amorphous InGaZnO4, Zn atom (bonded to 4 O; 3.91 Å from the defect) at an O vacancy holding one H (charge +1; as H on metal; the missing O was bonded to 1 In and 3 Ga; nearest metals Ga at 2.0 Å, Ga at 2.3 Å, Ga at 2.4 Å, In at 2.5 Å and Ga at 3.7 Å) | r²SCAN (remark: not checked against measurements; a learned potential made the glass; without the cell's charged background, about 0.2 eV higher per unit of positive charge; with the core hole its sign may differ) | initial-state Zn 1s core-level binding energy shift relative to the Zn average in the defect-free film 0.29 eV | ΔEB(Zn 1s, initial state) with respect to the same site in the defect-free cell 0.19 eV
amorphous SiO2 with 4.1 OH per nm², reaction [C6H14Si]H* + RuO4 → [C6H14Si]ORuO2(OH)* at a full inhibitor layer of butyl(dimethylamino)dimethylsilane (bound by SiMe2(nBu)(NMe2) + H* → SiC6H15* + C2H7N; 2.1 per nm²), less one molecule per cell,, 1.45 nm² cell, gas at 10 Pa | transition-state theory on HSE06-D3(BJ)//r²SCAN+rVV10 (remark: not checked against measurements; one patch of a glass that a learned potential made; the slab has a lower form; with estimated vibrations) | activation energy for reaction out of the adsorbed state from the Arrhenius equation at 250 °C 1.02 eV | log10 of the rate constant from the adsorbed state in s⁻¹ at 250 °C 2.2 | log10 of the reverse rate constant in s⁻¹ at 250 °C -8.7 | log10 of the reaction probability per impingement at T = 250 °C -8.7
bare monoclinic HfO2(001), etch step CH3F(g) → CH3 (on 1 O) + F (on 2 Hf) (CH3F breaking its C-F bond), 1.06 nm² cell | rev-vdW-DF2//r²SCAN+rVV10 (remark: not checked against measurements; the surface is metastable, as it has a lower form) | adsorption energy of the unreacted molecule (negative = exothermic) -0.73 eV | reaction energy referenced to the separated reactants -2.43 eV
the reaction Ru(tmm)(CO)3(g) + 5/2 HCHO(g) → Ru(s) + 2 C2H4(g) + 11/2 CO(g) + 3/2 H2(g), tmm: trimethylenemethane | optB88-vdW//rev-vdW-DF2 (remark: this method missed its lab check, putting depositions too far uphill) | reaction energy from total electronic energies 3.51 eV | ΔG_rxn (200 °C, each gas at 1 bar) -0.79 eV | ΔG_rxn (300 °C, each gas at 1 bar) -1.58 eV | ΔG_rxn (400 °C, each gas at 1 bar) -2.36 eV